Calculated properties

Crystal  Theory  Result
face-centered cubic Ag(100)/hexagonal CdS(101̄0) interface  r²SCAN+rVV10  shortest nearest-neighbour distance across the interface 2.60 angstrom; interface dipole -0.757 eV
cubic Ir(100)/orthorhombic LaScO₃(100) interface  r²SCAN+rVV10  shortest nearest-neighbour distance across the interface 2.00 angstrom; interface dipole 2.02 eV
Pnma PtGe(101) on P63/mmc SrCuAs(11-20)  r²SCAN+rVV10  shortest nearest-neighbour distance across the interface 2.48 angstrom; interface dipole 1.61 eV
I4/mmm TiAl3(001) on Pm-3m ScF3(100)  r²SCAN+rVV10  shortest nearest-neighbour distance across the interface 1.95 angstrom; interface dipole -0.372 eV
cubic YB₆(111)/tetragonal YPO₄(110) interface  r²SCAN+rVV10  shortest nearest-neighbour distance across the interface 1.66 angstrom; interface dipole 0.576 eV
Im-3m Mo(100) on Pca21 HfO2(100)  r²SCAN+rVV10  shortest nearest-neighbour distance across the interface 2.03 angstrom; interface dipole -0.430 eV
α-Al(100)/cubic SnF₃(100) interface  r²SCAN+rVV10  shortest nearest-neighbour distance across the interface 1.84 angstrom; interface dipole -0.514 eV
hexagonal Be(0001)/chalcopyrite CuBS₂(101) interface, fit 3  r²SCAN+rVV10  shortest nearest-neighbour distance across the interface 2.07 angstrom; interface dipole 0.943 eV
rutile-type IrO₂(110)/tetragonal PbTiO₃(100) interface  r²SCAN+rVV10  shortest nearest-neighbour distance across the interface 1.88 angstrom; interface dipole 1.17 eV
R-3m As(0001) on I-42d MgGeP2(101), fit 2  r²SCAN+rVV10  shortest nearest-neighbour distance across the interface 2.31 angstrom; interface dipole 0.246 eV
hexagonal MoP(101̄0)/wurtzite-stannite Cu₂CdSiS₄(010) interface, fit 3  r²SCAN+rVV10  shortest nearest-neighbour distance across the interface 2.24 angstrom; interface dipole 0.351 eV
face-centered cubic Ag(111)/trigonal SnS₂(0001) interface  r²SCAN+rVV10  shortest nearest-neighbour distance across the interface 2.52 angstrom; interface dipole -0.558 eV
cubic Mo₃Ga(110)/cubic HfO₂(110) interface, fit 2  r²SCAN+rVV10  shortest nearest-neighbour distance across the interface 2.13 angstrom; interface dipole 1.17 eV
cubic TiN(100)/triclinic Mg₂V₂O₇(001) interface  r²SCAN+rVV10  shortest nearest-neighbour distance across the interface 1.89 angstrom; interface dipole -1.55 eV
P6/mmm CoSn(10-10) on F-43m AlP(110)  r²SCAN+rVV10  shortest nearest-neighbour distance across the interface 2.19 angstrom; interface dipole -0.408 eV
P63/mmc Mg(0001) on Pnma CaSnO3(001), fit 3  r²SCAN+rVV10  shortest nearest-neighbour distance across the interface 1.90 angstrom; interface dipole 0.681 eV
cubic TiN(100)/cubic Ca₃BiN(100) interface  r²SCAN+rVV10  shortest nearest-neighbour distance across the interface 1.85 angstrom; interface dipole 1.13 eV
rhombohedral AgScO₂(0001)/rhombohedral LaAlO₃(011̄2) interface, fit 3  r²SCAN+rVV10  shortest nearest-neighbour distance across the interface 2.21 angstrom
hexagonal LaCu₂(101̄1)/rhombohedral SmSI(0001) interface  r²SCAN+rVV10  shortest nearest-neighbour distance across the interface 3.22 angstrom; interface dipole -0.532 eV
CuAu-type NbIr(101)/B1 MgO(100) interface  r²SCAN+rVV10  shortest nearest-neighbour distance across the interface 2.20 angstrom; interface dipole 2.08 eV
B2 TmTl(111)/cubic Rb₂Te(111) interface  r²SCAN+rVV10  shortest nearest-neighbour distance across the interface 3.12 angstrom; interface dipole 2.13 eV
C2/m Ni3Sn4(001) on R-3m Bi2Te3(0001)  r²SCAN+rVV10  shortest nearest-neighbour distance across the interface 2.51 angstrom; interface dipole -0.0182 eV
face-centered cubic Pt(110)/B2 TlCl(110) interface, fit 2  r²SCAN+rVV10  shortest nearest-neighbour distance across the interface 2.37 angstrom; interface dipole 1.02 eV
Fm-3m Pt(111) on P-421m AgYTe2(100), fit 3  r²SCAN+rVV10  shortest nearest-neighbour distance across the interface 2.57 angstrom; interface dipole 0.490 eV
rutile-type RuO₂(100)/rhombohedral MoS₂(0001) interface  r²SCAN+rVV10  shortest nearest-neighbour distance across the interface 2.85 angstrom; interface dipole 0.297 eV
Fm-3m Al(111) on Pnna BiTaO4(010)  r²SCAN+rVV10  shortest nearest-neighbour distance across the interface 1.75 angstrom; interface dipole 0.849 eV
orthorhombic Ca₂SiO₄(010)/trigonal SiO₂(101̄0) interface, fit 3  r²SCAN+rVV10  shortest nearest-neighbour distance across the interface 1.63 angstrom
P63/mmc Sr(0001) on P-3m1 CaZn2As2(0001), fit 3  r²SCAN+rVV10  shortest nearest-neighbour distance across the interface 3.11 angstrom; interface dipole -1.11 eV
I4/mmm TiAl3(001) on R-3m CaCN2(01-12)  r²SCAN+rVV10  shortest nearest-neighbour distance across the interface 2.19 angstrom; interface dipole 2.07 eV
face-centered cubic Ag(111)/trigonal Mg₃Nb₆O₁₁(0001) interface  r²SCAN+rVV10  shortest nearest-neighbour distance across the interface 2.70 angstrom; interface dipole 1.02 eV
face-centered cubic Pd(100)/tetragonal Bi₂O₂Se(112) interface, fit 2  r²SCAN+rVV10  shortest nearest-neighbour distance across the interface 2.42 angstrom; interface dipole 1.05 eV
cubic TiN(100)/rhombohedral Sr₃P₂O₈(011̄2) interface  r²SCAN+rVV10  shortest nearest-neighbour distance across the interface 2.19 angstrom; interface dipole 0.888 eV